With MACE-MPA-0 (machine-learned potential), we obtain for NbSi₂C₃ (Cmc2₁) (remark: doubtful: the cell and its end members may not have kept one structure) an energy of mixing ΔE_mix (reference states: SiC and NbC, both in space group P63mc) of 361.0 meV atom⁻¹.